Calculations on wurtzite silicon carbide (initially wurtzite) with DFT (LDA) yield a relative energy E_rel vs. the P63mc (form 1) polymorph of 3.34 meV per atom.